DFT results

- In6AlAs6Sb (space group R3m): PET-MAD-S 1.6 (machine-learned potential) compression modulus 55 GPa
- monoclinic V₄C₂AsP₃ (space group Pm, #6): rVV10 volume 12.5 Å³/atom
- tetragonal Mg₄RhZn (space group P4/mmm, #123): HSE06 hybrid DFT DOS within ~0.2 eV of E_F 0.281 states/eV per atom
- tetragonal Na₂AsH (space group I4mm, #107): mTASK electron band mass 0.53 m_e
- cubic LiZnPtSn (space group F4̄3m, #216): PET-OMAD-S (machine-learned potential) volume 15.5 Å³/atom
- orthorhombic CSi₉ (space group Imm2, #44): GGA-PBEsol (remark: without LO-TO splitting) top zone-centre optical mode 728 cm-1
- hexagonal LaPtZn (space group P6₃/mmc, #194): r2SCAN meta-GGA volume 22.4 Å³/atom
- RuSb2 (space group Pnnm), on the lattice of FeSb2: r2SCAN meta-GGA mean nearest-neighbour distance 2.556 Å, mean bond length between the Ru site and its 6 nearest neighbours 2.584 Å
- cubic LiMoOsGa (space group F4̄3m, #216): GGA-PBEsol formation enthalpy -0.19 eV/atom
- BaZn2O3 (space group Immm): HSE06 hybrid DFT formation enthalpy -1.91 eV/atom
- Au3AgZn4 (space group R-3m), at 5 GPa: MACE-MPA-0 (machine-learned potential) volume 15.5 Å³/atom
- orthorhombic SnSi₃ (space group Cmcm, #63), biaxial ε_∥ = -1.5%, (100) plane: HSE06 hybrid DFT computed E_g 0.00 eV
- Cs2CaS2 (space group Ibam): PET-OMAD-S (machine-learned potential) arithmetic mean of the Voigt and Reuss shear moduli 5.70 GPa, modulus of elasticity (Hill average) 15.57 GPa, Voigt-Reuss-Hill Poisson ratio ν_VRH 0.367, longitudinal wave speed c_L in a polycrystal 2.838 km/s, shear sound speed (polycrystalline) 1.300 km/s, Debye temperature from elastic wave velocities 131.5 K
- orthorhombic TaNi₃ (space group Pmmn, #59): MACE-MPA-0 (machine-learned potential) (remark: without LO-TO splitting) top zone-centre optical mode 228 cm-1
- triclinic Au₂AsPSe₈ (space group P1, #1): r2SCAN+D3(BJ) density 5.409 g cm⁻³, mean nearest-neighbour distance 2.306 Å, lattice parameter a 6.003 Å, b lattice parameter 7.401 Å, c-axis lattice parameter 8.086 Å, average nearest-neighbor distance around P (CN = 4) 2.211 Å
- orthorhombic MnFe₂ (space group Cmcm, #63): r2SCAN meta-GGA volume 10.0 Å³/atom